Computed values

When (La, Al)-codoped Hf0.5Zr0.5O2 in the antipolar Pbca structure (3.12% and 3.12% cation substitution, respectively, with compensating vacancies at 1.56% of O sites) (stress-free, one quasi-random Hf15Zr15LaAlO63 cell) is calculated with DFT-PBEsol (remark: not checked against measurements), the shortest edge length of the pseudo-cubic unit cell is 5.007 Å, the length of the middle pseudocubic axis is 5.067 Å and the longest pseudocubic lattice constant is 5.227 Å.
When non-polar orthorhombic (Pbcn) HfO2 with Zr on 50% of the cation sites, with the dopants filling adjacent cation planes in turn, normal to the polar phase's c axis (stress-free, Hf16Zr16O64 cell) is calculated with DFT-PBEsol, the shortest edge length of the pseudo-cubic unit cell is 4.944 Å, the length of the middle pseudocubic axis is 5.200 Å and the longest pseudocubic lattice constant is 5.697 Å.
We ran DFT-PBEsol on antipolar orthorhombic (Pbca) ZrO2 with Ce on 6.25% of the cation sites (clamped to the polar phase's (111) plane at -2% biaxial strain, in its own lowest orientation, one quasi-random Zr30Ce2O64 cell) (remark: not checked against measurements) and found that its shortest edge length of the pseudo-cubic unit cell is 5.025 Å, its length of the middle pseudocubic axis is 5.061 Å and its longest pseudocubic lattice constant is 5.224 Å.
We ran DFT-r2SCAN on Hf0.5Zr0.5O2 (Pca2₁) (clamped to the polar phase's (001) plane at +3% biaxial strain, in its own lowest orientation, one quasi-random Hf16Zr16O64 cell) (remark: not checked against measurements) and found that its shortest edge length of the pseudo-cubic unit cell is 4.968 Å, its length of the middle pseudocubic axis is 5.202 Å and its longest pseudocubic lattice constant is 5.425 Å.
When t-phase Hf0.5Zr0.5O2 (P42/nmc) with 3.12% Be (cation-site basis) and 1.56% compensating O vacancies (O-site basis) (clamped to the polar phase's (111) plane at 0% biaxial strain, in its own lowest orientation, one quasi-random Zr16Hf15BeO63 cell) is calculated with DFT (LDA) (remark: not checked against measurements), the shortest edge length of the pseudo-cubic unit cell is 5.027 Å, the length of the middle pseudocubic axis is 5.039 Å and the longest pseudocubic lattice constant is 5.085 Å.
When t-phase ZrO2 (space group P42/nmc) with 12.5 cation% Lu and 12.5 cation% Nb (stress-free, one quasi-random Zr24Lu4Nb4O64 cell) is calculated with DFT-r2SCAN (remark: not checked against measurements), the shortest edge length of the pseudo-cubic unit cell is 5.103 Å, the length of the middle pseudocubic axis is 5.120 Å and the longest pseudocubic lattice constant is 5.215 Å.
When t-phase HfO2 (P42/nmc) with 3.12% Mg (cation-site basis) and 1.56% compensating O vacancies (O-site basis) (clamped to the polar phase's (111) plane at -1% biaxial strain, in its own lowest orientation, one quasi-random Hf31MgO63 cell) is calculated with DFT (LDA) (remark: not checked against measurements; the tetragonal cell is distorted, and is tetragonal only on average), the shortest edge length of the pseudo-cubic unit cell is 5.028 Å, the length of the middle pseudocubic axis is 5.029 Å and the longest pseudocubic lattice constant is 5.072 Å.
When tetragonal (P42/nmc) ZrO2 with La on 6.25% of the cation sites, Ge on 3.12% of the cation sites and compensating vacancies on 1.56% of the O sites (stress-free, one quasi-random Zr29La2GeO63 cell) is calculated with r2SCAN+rVV10 (remark: not checked against measurements), the shortest edge length of the pseudo-cubic unit cell is 5.121 Å, the length of the middle pseudocubic axis is 5.128 Å and the longest pseudocubic lattice constant is 5.203 Å.
When the antipolar Pbca phase of HfO2 with 12.5% of the cations replaced by Si, layer by layer, in adjacent cation planes normal to the b axis of the ferroelectric phase (stress-free, Hf28Si4O64 cell) is calculated with DFT-PBEsol (remark: not checked against measurements), the shortest edge length of the pseudo-cubic unit cell is 4.931 Å, the length of the middle pseudocubic axis is 5.047 Å and the longest pseudocubic lattice constant is 5.164 Å.
When t-phase HfO2 (P42/nmc) with 6.25% La (cation-site basis) and 1.56% compensating O vacancies (O-site basis) (clamped to the polar phase's (001) plane at -3% biaxial strain, in its own lowest orientation, one quasi-random Hf30La2O63 cell) is calculated with DFT-PBEsol (remark: not checked against measurements; the tetragonal cell is distorted, and is tetragonal only on average), the shortest edge length of the pseudo-cubic unit cell is 4.892 Å, the length of the middle pseudocubic axis is 5.101 Å and the longest pseudocubic lattice constant is 5.205 Å.
When Ba-W co-doped m-ZrO2 (P21/c), 6.25 cat% Ba and 6.25 cat% W (stress-free, one quasi-random Zr28Ba2W2O64 cell) is calculated with DFT-HSE06 (remark: not checked against measurements), the shortest edge length of the pseudo-cubic unit cell is 5.181 Å, the length of the middle pseudocubic axis is 5.217 Å and the longest pseudocubic lattice constant is 5.443 Å.
We ran DFT-PBEsol on orthorhombic Pbca (antipolar) ZrO2 doped with Si at a 3.12% cation-site fraction and made O-deficient by uncompensated vacancies on 1.56% of O sites (stress-free, one quasi-random Zr31SiO63 cell) (remark: not checked against measurements) and found that its shortest edge length of the pseudo-cubic unit cell is 5.016 Å, its length of the middle pseudocubic axis is 5.082 Å and its longest pseudocubic lattice constant is 5.251 Å.
We ran DFT (LDA) on m-phase Hf0.5Zr0.5O2 (P21/c) with a germanium content of 3.12% of all cations (stress-free, one quasi-random Zr16Hf15GeO64 cell) (remark: not checked against measurements) and found that its shortest edge length of the pseudo-cubic unit cell is 5.060 Å, its length of the middle pseudocubic axis is 5.141 Å and its longest pseudocubic lattice constant is 5.240 Å.
When t-phase Hf0.5Zr0.5O2 (space group P42/nmc) with 6.25 cation% In and 6.25 cation% Ta (stress-free, one quasi-random Hf14Zr14In2Ta2O64 cell) is calculated with DFT-r2SCAN (remark: not checked against measurements), the shortest edge length of the pseudo-cubic unit cell is 5.076 Å, the length of the middle pseudocubic axis is 5.081 Å and the longest pseudocubic lattice constant is 5.231 Å.
We ran DFT-PBEsol on non-polar orthorhombic (Pbcn) Hf0.5Zr0.5O2 with Ti on 6.25% of the cation sites (clamped to the polar phase's (001) plane at -3% biaxial strain, in its own lowest orientation, one quasi-random Hf15Zr15Ti2O64 cell) (remark: not checked against measurements) and found that its shortest edge length of the pseudo-cubic unit cell is 4.864 Å, its length of the middle pseudocubic axis is 5.077 Å and its longest pseudocubic lattice constant is 5.764 Å.
We ran DFT-PBEsol on lanthanum and yttrium co-doped monoclinic Hf0.5Zr0.5O2 (P21/c) on 6.25% and 6.25% of cation sites respectively, with 3.12% of O sites vacant for charge compensation (stress-free, one quasi-random Hf14Zr14La2Y2O62 cell) (remark: not checked against measurements) and found that its shortest edge length of the pseudo-cubic unit cell is 5.157 Å, its length of the middle pseudocubic axis is 5.230 Å and its longest pseudocubic lattice constant is 5.310 Å.
We ran DFT (LDA) on antipolar orthorhombic (Pbca) ZrO2 (clamped to the polar phase's (001) plane at -1% biaxial strain, in its own lowest orientation) (remark: not checked against measurements) and found that its shortest edge length of the pseudo-cubic unit cell is 4.966 Å, its length of the middle pseudocubic axis is 5.057 Å and its longest pseudocubic lattice constant is 5.161 Å.
When monoclinic (P21/c) ZrO2 with uncompensated vacancies on 6.25% of the O sites (stress-free, Zr32O60 cell) is calculated with DFT (LDA) (remark: not checked against measurements), the shortest edge length of the pseudo-cubic unit cell is 5.074 Å, the length of the middle pseudocubic axis is 5.181 Å and the longest pseudocubic lattice constant is 5.212 Å.
When polar orthorhombic (Pca21) ZrO2 with Gd on 6.25% of the cation sites and compensating vacancies on 1.56% of the O sites (clamped to the polar phase's (001) plane at +1% biaxial strain, in its own lowest orientation, one quasi-random Zr30Gd2O63 cell) is calculated with r2SCAN+rVV10 (remark: not checked against measurements), the shortest edge length of the pseudo-cubic unit cell is 5.064 Å, the length of the middle pseudocubic axis is 5.139 Å and the longest pseudocubic lattice constant is 5.330 Å.
When t-phase Hf0.5Zr0.5O2 (space group P42/nmc) with 6.25 cation% Ca and 6.25 cation% W (stress-free, one quasi-random Hf14Zr14Ca2W2O64 cell) is calculated with DFT-HSE06 (remark: not checked against measurements; the tetragonal cell is distorted, and is tetragonal only on average), the shortest edge length of the pseudo-cubic unit cell is 5.086 Å, the length of the middle pseudocubic axis is 5.090 Å and the longest pseudocubic lattice constant is 5.269 Å.
We ran DFT-PBEsol on tetragonal (P42/nmc) HfO2 with Gd on 3.12% of the cation sites and Ta on 3.12% of the cation sites (stress-free, one quasi-random Hf30GdTaO64 cell) (remark: not checked against measurements) and found that its shortest edge length of the pseudo-cubic unit cell is 5.064 Å, its length of the middle pseudocubic axis is 5.065 Å and its longest pseudocubic lattice constant is 5.178 Å.
When monoclinic (P21/c) ZrO2 with Sc on 6.25% of the cation sites and compensating vacancies on 1.56% of the O sites (clamped to the polar phase's (001) plane at -3% biaxial strain, in its own lowest orientation, one quasi-random Zr30Sc2O63 cell) is calculated with DFT-PBEsol (remark: not checked against measurements), the shortest edge length of the pseudo-cubic unit cell is 4.898 Å, the length of the middle pseudocubic axis is 5.089 Å and the longest pseudocubic lattice constant is 5.418 Å.
When t-phase ZrO2 (P42/nmc) with 3.12% Ca (cation-site basis) and 1.56% compensating O vacancies (O-site basis) (clamped to the polar phase's (111) plane at -1% biaxial strain, in its own lowest orientation, one quasi-random Zr31CaO63 cell) is calculated with DFT (LDA) (remark: not checked against measurements), the shortest edge length of the pseudo-cubic unit cell is 5.032 Å, the length of the middle pseudocubic axis is 5.032 Å and the longest pseudocubic lattice constant is 5.109 Å.
We ran DFT-PBEsol on HfO2 in the centrosymmetric, antipolar orthorhombic Pbca structure (clamped to the polar phase's (111) plane at -1% biaxial strain, in its own lowest orientation) (remark: not checked against measurements) and found that its shortest edge length of the pseudo-cubic unit cell is 4.980 Å, its length of the middle pseudocubic axis is 5.027 Å and its longest pseudocubic lattice constant is 5.201 Å.
We ran DFT-HSE06 on lanthanum and silicon co-doped monoclinic Hf0.5Zr0.5O2 (P21/c) on 6.25% and 3.12% of cation sites respectively, with 1.56% of O sites vacant for charge compensation (stress-free, one quasi-random Zr15Hf14La2SiO63 cell) (remark: not checked against measurements) and found that its shortest edge length of the pseudo-cubic unit cell is 5.191 Å, its length of the middle pseudocubic axis is 5.200 Å and its longest pseudocubic lattice constant is 5.364 Å.
When the P21/c monoclinic phase of ZrO2 with Bi dopants at 12.5% of cation sites and charge-neutralizing O vacancies at 3.12% of sites (stress-free, one quasi-random Zr28Bi4O62 cell) is calculated with DFT (LDA) (remark: not checked against measurements; the monoclinic phase is strongly distorted), the shortest edge length of the pseudo-cubic unit cell is 5.160 Å, the length of the middle pseudocubic axis is 5.178 Å and the longest pseudocubic lattice constant is 5.361 Å.
When polar orthorhombic (Pca21) Hf0.5Zr0.5O2 with Mg on 3.12% of the cation sites and compensating vacancies on 1.56% of the O sites (clamped to the polar phase's (001) plane at -1% biaxial strain, in its own lowest orientation, one quasi-random Zr16Hf15MgO63 cell) is calculated with DFT-r2SCAN (remark: not checked against measurements), the shortest edge length of the pseudo-cubic unit cell is 4.999 Å, the length of the middle pseudocubic axis is 5.120 Å and the longest pseudocubic lattice constant is 5.205 Å.
When orthorhombic antipolar HfO2 (space group No. 61, Pbca) containing indium on 12.5% and tantalum on 12.5% of its cation sites (stress-free, one quasi-random Hf24In4Ta4O64 cell) is calculated with DFT-r2SCAN (remark: not checked against measurements), the shortest edge length of the pseudo-cubic unit cell is 5.000 Å, the length of the middle pseudocubic axis is 5.063 Å and the longest pseudocubic lattice constant is 5.222 Å.
When (Y, Ce)-codoped Hf0.5Zr0.5O2 in the antipolar Pbca structure (12.5% and 6.25% cation substitution, respectively, with compensating vacancies at 3.12% of O sites) (stress-free, one quasi-random Hf13Zr13Y4Ce2O62 cell) is calculated with DFT-PBEsol, the shortest edge length of the pseudo-cubic unit cell is 5.091 Å, the length of the middle pseudocubic axis is 5.136 Å and the longest pseudocubic lattice constant is 5.260 Å.
We ran DFT-r2SCAN on calcium-doped Hf0.5Zr0.5O2, antipolar orthorhombic phase (Pbca), 3.12% of cation sites doped, 1.56% of oxygen sites vacant as compensation (clamped to the polar phase's (001) plane at 0% biaxial strain, in its own lowest orientation, one quasi-random Zr16Hf15CaO63 cell) (remark: not checked against measurements) and found that its shortest edge length of the pseudo-cubic unit cell is 5.056 Å, its length of the middle pseudocubic axis is 5.090 Å and its longest pseudocubic lattice constant is 5.269 Å.
We ran r2SCAN+rVV10 on the P21/c monoclinic phase of Hf0.5Zr0.5O2 with Ba dopants at 3.12% of cation sites and charge-neutralizing O vacancies at 1.56% of sites (clamped to the polar phase's (001) plane at -3% biaxial strain, in its own lowest orientation, one quasi-random Zr16Hf15BaO63 cell) (remark: not checked against measurements) and found that its shortest edge length of the pseudo-cubic unit cell is 4.891 Å, its length of the middle pseudocubic axis is 5.114 Å and its longest pseudocubic lattice constant is 5.398 Å.
When barium-doped ZrO2, antipolar orthorhombic phase (Pbca), 3.12% of cation sites doped, 1.56% of oxygen sites vacant as compensation (clamped to the polar phase's (001) plane at +2% biaxial strain, in its own lowest orientation, one quasi-random Zr31BaO63 cell) is calculated with DFT-r2SCAN (remark: not checked against measurements), the shortest edge length of the pseudo-cubic unit cell is 4.982 Å, the length of the middle pseudocubic axis is 5.176 Å and the longest pseudocubic lattice constant is 5.414 Å.